Calculated properties

## Al2GaInO6 (Cm, monoclinic)
PW91 results
remark: doubtful: the cell and its end members may not have kept one structure
mixing energy relative to GaAlO3 and InAlO3 in the Cm structure: -20.13 meV/atom